Formula, System, Functional, Remark, Result
"F added to a Si dangling bond backed by two C and one N, near the interface between nitrided SiO2 and the (11-20) face of 4H-SiC", Δz = 0.7 Å into 4H-SiC from interface 2, r²SCAN, "one site in one model; the site was built around H, so may be tight; a lower structure may be missing; not checked against measurements", "E_bind of F (isolated-atom reference, positive = stable against loss of the atom), same charge 0 with and without the atom 6.65 eV; binding energy relative to an isolated F atom (positive if bound) with the Fermi level at the 4H-SiC valence band maximum 5.72 eV; binding energy relative to an isolated F atom with the Fermi level at midgap of 4H-SiC (positive = bound) 6.65 eV; energy cost of removing the bound F as a free atom with E_F at the conduction band edge of 4H-SiC 6.43 eV"
As vacancy plus F close to the interface between Al2O3 and the cation-terminated (001) face of In0.5Ga0.5As, "4.9 Å into the In0.5Ga0.5As from interface 1, its upper cation-terminated (001) face against Al2O3", HISS, one site in one model; includes a wider rearrangement of the stack; not checked against measurements, "E_bind of F (isolated-atom reference, positive = stable against loss of the atom), same charge +2 with and without the atom 5.74 eV; E_bind of F (isolated-atom reference, positive = stable against loss of the atom), same charge +1 with and without the atom 4.47 eV; E_bind of F (isolated-atom reference, positive = stable against loss of the atom), same charge 0 with and without the atom 5.07 eV; F BE w.r.t. isolated atom (Fermi level at In0.5Ga0.5As VB maximum, positive = bound) 5.34 eV; F removal energy referenced to the free atom at E_F = (E_c + E_v)/2 of In0.5Ga0.5As (positive if bound) 4.92 eV; F binding energy relative to the gas-phase atom (positive when bound, electron chemical potential at the In0.5Ga0.5As CBM) 4.83 eV"
"nitrogen dangling bond with two Si neighbours and one Ga neighbour plus an added F atom, near the interface of Si3N4 grown on the polar faces of GaN", depth 1.3 Å in a-Si3N4 from interface 1 with the Ga face (0001) of GaN, HSE, "one site in one model; the site was built around H, so may be tight; a lower structure may be missing; the passivant also bonds to other atoms; not checked against measurements", "F BE w.r.t. isolated atom (Fermi level at GaN VB maximum, positive = bound) 0.72 eV"
V_S–F complex near the a-Al2O3/1L-MoS2 interface, d = 1.5 Å from interface 1 into ML MoS2, HSE06+D3(BJ), one site in one model; a broken-symmetry spin state; not checked against measurements, "E_bind of F (isolated-atom reference, positive = stable against loss of the atom), same charge -1 with and without the atom 3.74 eV"
"indium dangling bond with two P neighbours and one O neighbour plus an added F atom, near a HfO2/InP(001) (In-terminated) interface", "1.0 Å from interface 2 on the InP side, bottom cation-terminated InP(001) surface in contact with HfO2", HSE, "one site in one model; the site was built around H, so may be tight; a lower structure may be missing; the passivant doesn't stay bonded at the defect; the defect moves or rebonds away from this site; its depth differs with its charge; not checked against measurements", "F BE w.r.t. isolated atom (Fermi level at InP VB maximum, positive = bound) 4.65 eV; F removal energy referenced to the free atom at E_F = (E_c + E_v)/2 of InP (positive if bound) 3.99 eV"
"dangling bond on a Ge atom back-bonded to three Ge atoms, with F added, near the interface between GeO2 and Ge(001)", distance from interface 2 into the Ge: 1.5 Å, HISS, "one site in one model; the site was built around H, so may be tight; a lower structure may be missing; not checked against measurements", "E_bind of F (isolated-atom reference, positive = stable against loss of the atom), same charge 0 with and without the atom 4.66 eV; energy gained on binding a free fluorine atom when the Fermi level lies at the valence band maximum of germanium 4.66 eV; binding energy relative to an isolated F atom with the Fermi level at Ge midgap (positive = bound) 4.47 eV; E_bind (isolated F atom reference, E_F = E_CBM(Ge), > 0 if bound) 4.01 eV"
an O vacancy with added F near the interface of amorphous La2O3 on amorphous SiO2, 1.8 Å into the amorphous La2O3 from interface 1, r²SCAN, one site in one model; the defect moves or rebonds away from this site; a lower structure may be missing; includes a wider rearrangement of the stack; not checked against measurements, "E_bind of F (isolated-atom reference, positive = stable against loss of the atom), same charge +2 with and without the atom 4.07 eV; binding energy of F relative to a free F atom (positive if bound), Fermi level at midgap of amorphous La2O3 5.62 eV"
O vacancy plus F close to the interface between monoclinic-phase HfO2(001) and amorphous SiO2, "z = 0.7 Å into m-HfO2, with z = 0 at interface 1", r²SCAN, one site in one model; not checked against measurements, "E_bind of F (isolated-atom reference, positive = stable against loss of the atom), same charge +1 with and without the atom 7.06 eV; binding energy (positive if bound) relative to a free F atom (Fermi level at the VBM of monoclinic HfO2) 3.92 eV; binding energy (positive if bound) relative to a free F atom (Fermi level at mid-gap of monoclinic HfO2) 6.22 eV"